Calculated properties

A neutral C atom on N's site in clean GaN(10-10) (1.32 nm² cell) was studied in rev-vdW-DF2//r²SCAN+rVV10 (remark: r2SCAN+rVV10 missed its lab check), where its segregation energy from the sixth atomic layer to the top atomic layer (negative if favourable) equals -0.55 eV, its segregation energy from the sixth atomic layer to the second atomic layer (negative if favourable) equals -0.57 eV, its segregation energy from the sixth atomic layer to the third atomic layer (negative if favourable) equals -0.28 eV and its segregation energy from the sixth atomic layer to the fourth atomic layer (negative if favourable) equals -0.14 eV.
Within RPBE//r²SCAN+rVV10, a neutral Si atom on Ga's site in bare GaAs(110) (A = 1.35 nm² per surface cell) (remark: r2SCAN+rVV10 missed its lab check; may include the trapping of the dopant's carrier) is found to have a segregation energy from the sixth atomic layer to the top atomic layer (negative if favourable) of -0.63 eV, a segregation energy from the sixth atomic layer to the second atomic layer (negative if favourable) of -0.39 eV, a segregation energy from the sixth atomic layer to the third atomic layer (negative if favourable) of -0.35 eV and a segregation energy from the sixth atomic layer to the fourth atomic layer (negative if favourable) of -0.18 eV.
A neutral Ga atom on In's site in clean InN(10-10) (1.61 nm² cell) was studied in rev-vdW-DF2//r²SCAN+rVV10 (remark: r2SCAN+rVV10 missed its lab check), where its segregation energy from the sixth atomic layer to the top atomic layer (negative if favourable) equals -0.20 eV, its segregation energy from the sixth atomic layer to the second atomic layer (negative if favourable) equals -0.20 eV, its segregation energy from the sixth atomic layer to the third atomic layer (negative if favourable) equals 0.01 eV and its segregation energy from the sixth atomic layer to the fourth atomic layer (negative if favourable) equals -0.02 eV.
A neutral Mg atom on Al's site in bare AlN(10-10) (A = 1.23 nm² per surface cell) was studied in HSE06-D3(BJ)//r²SCAN+rVV10 (remark: r2SCAN+rVV10 missed its lab check; a carrier lies partly on the slab's underside; may include the trapping of the dopant's carrier), where its segregation energy from the sixth atomic layer to the top atomic layer (negative if favourable) equals -2.18 eV, its segregation energy from the sixth atomic layer to the second atomic layer (negative if favourable) equals -0.45 eV, its segregation energy from the sixth atomic layer to the third atomic layer (negative if favourable) equals -0.89 eV and its segregation energy from the sixth atomic layer to the fourth atomic layer (negative if favourable) equals -0.61 eV.